Calculated properties

1. aqueous cleavage of the Ge-H bond of GeH(GeH3)2-H (a cluster model of germanium) by water (helped by HF), 3 more waters included explicitly, 1 mol dm⁻³ etchant, proceeds directly with no adduct: LC-ωPBE-D3(BJ)/SMD//B3LYP-D4 (remark: this method missed its lab check) Gibbs energy change ΔG for forming the prereaction complex from the separated reactants at 25 °C 23.7 kJ/mol, ΔG<sub>TS</sub> relative to the free reactants at 25 °C (Ge–O formed, Ge–H broken, H transferred) 155.6 kJ/mol, product-complex free energy at 25 °C, referenced to the free reactants 22.9 kJ/mol
2. wurtzite AlN with Mg on 37.5% of the cation sites and Mo on 12.5% of the cation sites, stress-free, one quasi-random Al24Mg18Mo6N48 cell: HSE06 (remark: not checked against measurements; an electronic state is unsure) a-axis lattice constant 3.265 Å, lattice parameter c 5.021 Å